We ran rev-vdW-DF2 on the band of the rock of CH3 bonded to Si (the highest in wavenumber of 3 such; 3 modes per cell) at the reacting site after the step SiMe3(NMe2) → SiMe3* + NMe2* on bare α-quartz SiO₂(0001), closed by siloxane bridges (supercell cross-section 1.4 nm²) (remark: such values missed their lab check in r2SCAN+rVV10; the product may have lower forms) and found that its ω_harm (intensity-weighted mean) is 842 cm-1.
We ran r2SCAN ΔSCF on r2SCAN+rVV10 geometries on a Cl atom (bonded to Al; one of 3 alike) of intact adsorbed AlCl3 on Si₀.₅Ge₀.₅(100) with all dimers as OH–Si–Ge–H, alternating in orientation along the row (surface coverage 0.82 nm⁻²) (remark: its lab check passed, but had no case like this; one random arrangement of the alloy) and found that its E_B(Cl 2p3/2) (adsorbate-free surface E_vac = 0, calibrated to one experimental line) is 203.84 eV.
We ran r2SCAN ΔSCF on r2SCAN+rVV10 geometries on an O atom (in C4H10AlO3; bonded to 2 O) of the adsorbed product of the step O-AlEt2* + O3 → O-AlEt(CH2CH2-OOOH)* (earlier: AlEt3 monomer binds at O-H and loses Et as C2H6) on hydroxylated α-Al₂O₃(0001) termination with 15.3 μ-OH/nm² (surface coverage 0.73 nm⁻²) (remark: its lab check passed, but had no case like this; the product may have lower forms) and found that its initial-state contribution to the O 1s core-level shift relative to the substrate peak is 4.94 eV.
When an ordered monolayer of the thiol C4H10S (R-SH → RS* + ½ H2, R = butyl) on bare RuAl(110) (5.32 molecules per nm², 2 per cell) is calculated with r2SCAN+rVV10 on rev-vdW-DF2 geometries (remark: this kind of calculation missed its lab check; r2SCAN+rVV10's magnetism here may be an artefact; such changes were mostly too negative), the work function shift relative to the uncoated surface is -1.42 eV.
We ran r2SCAN meta-GGA on a Ga atom (bonded to 5 O; 3.50 Å from the defect) at interstitial H (charge -1; as H on metal; nearest metals Ga at 1.5 Å, Ga at 3.0 Å, Ga at 3.0 Å, Ga at 3.2 Å and Ga at 3.3 Å) in amorphous InGaO_x (In/Ga = 1/5) (remark: not checked against measurements; a learned potential made the glass; usually not the lowest form at this charge; without the cell's charged background, about 0.2 eV higher per unit of positive charge; with the core hole its sign may differ) and found that its initial-state Ga 1s core-level binding energy shift relative to the Ga average in the defect-free film is -0.02 eV and its initial-state chemical shift of the Ga 1s XPS binding energy from the same atom's defect-free value is -0.12 eV.
When an O atom (bonded to 2 Ga and 1 Zn at 1.83 to 1.96 Å) in amorphous GaZnO_x (Ga/Zn = 2/1) (pristine, quenched model 6) is calculated with HSE06 on r2SCAN geometries (remark: such values missed their lab check; a learned potential made the glass), the nuclear quadrupole coupling constant C_Q of ¹⁷O is 5.49 MHz.
We ran r2SCAN+rVV10 on substitutional As on the W site in freestanding 2H-WSe₂ monolayer (remark: a lower bound, as the guest's own compounds aren't counted; not checked against measurements) and found that its defect formation energy in the neutral charge state, W-rich limit, elemental solid As reference is 4.44 eV and its defect formation energy in the neutral charge state, Se-rich limit, elemental solid As reference is 2.81 eV.
When interstitial N adjacent to a Zr-on-Hf substitution in monoclinic HfO₂ (P2₁/c, no. 14) (charge 0, spin 1/2, about C1 symmetry, nucleus: N with 1 O at 1.38 Å, 2 Hf at 2.18 to 2.21 Å and 1 Zr at 2.73 Å, part of the defect and with the most spin) is calculated with HSE06 hybrid DFT (remark: this charge is never the stable one), the ¹⁴N principal hyperfine coupling constant (smallest in magnitude) is -12.0 MHz, the principal component of A(¹⁴N) with the second-largest magnitude is -14.8 MHz, the A(¹⁴N) principal value (largest in magnitude) is 98.8 MHz and the core contribution to A_iso(¹⁴N) is -37.4 MHz.